Crystal & Space group & Functional & Remark & Result \\
\hline
Zn2AlNO2 & Cmc21 & RS-DDH & - & calculated minimum direct energy gap 3.771 eV \\
MoWTiHf$_2$N$_5$ & Imm2, #44 & DFT-r2SCAN & doubtful: it includes the strain energy of another functional's geometry & heat of formation -1.23 eV atom⁻¹ \\
MnFeSe2 & P-4m2 & DFT (LDA) & - & density of states within about 0.2 eV of the Fermi energy 0.906 states/eV per atom; average Fermi velocity 2.347 10⁵ m/s; spin polarization P close to the Fermi level 4.20 %; max. atomic spin moment m$_s$ 1.707 μ_B \\
BaYCuNiO$_5$ & P4mm, #99 & DFT-PBEsol & - & calculated band gap E$_g$ 0.00 eV \\